Ca2InTaO6 in P21/c / DFT (r2SCAN) / theoretical density: 6.28 g/cc / energy relative to competing phases: -12 meV per atom / cohesive energy per atom: 6.12 eV/atom
GaGeO2 in No. 160 / DFT (r2SCAN) / theoretical density: 5.92 g/cc / energy relative to competing phases: 182 meV per atom / cohesive energy per atom: 4.56 eV/atom / DOS(E_F): 0.10 per eV per atom
PdHf2 in No. 139 / DFT (r2SCAN) / theoretical density: 13.31 g/cc / energy relative to competing phases: -46 meV per atom / cohesive energy per atom: 6.12 eV/atom / DOS(E_F): 0.57 per eV per atom
CoMgF6 in No. 148 / r²SCAN+U / theoretical density: 3.66 g/cc / energy relative to competing phases: -22 meV per atom
HfSc2N3 in No. 139 / DFT (r2SCAN) / theoretical density: 7.54 g/cc / energy relative to competing phases: 7 meV per atom / cohesive energy per atom: 6.95 eV/atom / DOS(E_F): 0.17 per eV per atom
InBi3S6 in No. 160 / r²SCAN+rVV10 / theoretical density: 6.16 g/cc / energy relative to competing phases: 42 meV per atom / cohesive energy per atom: 3.37 eV/atom
Ag2HgSiTe2Se2 in C2 / r²SCAN+rVV10 / theoretical density: 6.45 g/cc / energy relative to competing phases: 67 meV per atom / cohesive energy per atom: 2.98 eV/atom
ZnNi4Zr in No. 216 / DFT (r2SCAN) / theoretical density: 8.60 g/cc / energy relative to competing phases: -21 meV per atom / cohesive energy per atom: 4.70 eV/atom / DOS(E_F): 0.57 per eV per atom